## trigonal Sr₃NbFe₂O₉ (P-3m1), neutral Sr vacancy (site 1 of 2), 45 atoms/cell
DFT (r2SCAN) results
mean outward relaxation of the nearest neighbours around the defect: 0.081 Å
maximum host-atom displacement: 0.094 Å

## CrPd14Te (P4/mmm), neutral Te-on-Pd antisite (site 3 of 5), 32-atom cell
DFT (r2SCAN) results
mean outward relaxation of the nearest neighbours around the defect: 0.021 Å
maximum host-atom displacement: 0.041 Å

## rhombohedral RhNiCu₂ (R-3m), neutral Rh vacancy, 36 atoms/cell
DFT-PBEsol results
mean outward relaxation of the nearest neighbours around the defect: -0.032 Å
maximum host-atom displacement: 0.042 Å

## monoclinic ScSb₃Se₆ (Cm), neutral Sb vacancy (site 2 of 3), 30 atoms/cell
r²SCAN+D3(BJ) results
mean outward relaxation of the nearest neighbours around the defect: 0.030 Å
maximum host-atom displacement: 0.218 Å

## tetragonal Rb₂MoBr₅I (I4mm), neutral Mo vacancy, 36 atoms/cell
DFT (r2SCAN) results
mean outward relaxation of the nearest neighbours around the defect: -0.214 Å
maximum host-atom displacement: 2.220 Å

## trigonal YSc₃Al₂N₆ (P-3m1), neutral Y vacancy, 48 atoms/cell
DFT (r2SCAN) results
mean outward relaxation of the nearest neighbours around the defect: 0.078 Å
maximum host-atom displacement: 0.110 Å

## rhombohedral Ca₂Rh₃P (R-3m), neutral Ca antisite on the Rh site, 24 atoms/cell
DFT (r2SCAN) results
mean outward relaxation of the nearest neighbours around the defect: 0.104 Å
maximum host-atom displacement: 0.240 Å

## monoclinic ZnAl₄O₇ (C2/c), neutral O vacancy (site 2 of 4), 48 atoms/cell
hybrid DFT (HSE06) results
mean outward relaxation of the nearest neighbours around the defect: -0.145 Å
maximum host-atom displacement: 0.175 Å

## cubic TiMnFe₄ (F-43m), neutral Ti vacancy, 24 atoms/cell
DFT-PBEsol results
remark: doubtful
mean outward relaxation of the nearest neighbours around the defect: -0.015 Å
maximum host-atom displacement: 0.035 Å

## trigonal ordered Hf₀.₅Zr₀.₂₅Ti₀.₂₅Se₂ (P3m1), neutral Se vacancy (site 1 of 8), 36 atoms/cell
r²SCAN+D3(BJ) results
mean outward relaxation of the nearest neighbours around the defect: 0.302 Å
maximum host-atom displacement: 0.329 Å

## hexagonal Sc₃Ru₃Ge₂Si (P-62m), neutral Si antisite on the Ru site, 27 atoms/cell
DFT (r2SCAN) results
mean outward relaxation of the nearest neighbours around the defect: 0.006 Å
maximum host-atom displacement: 0.188 Å

## rhombohedral Co₂Pd₃ (R-3m), neutral Pd vacancy (next to 3 Co and 9 Pd), 35 atoms/cell
DFT (r2SCAN) results
mean outward relaxation of the nearest neighbours around the defect: -0.043 Å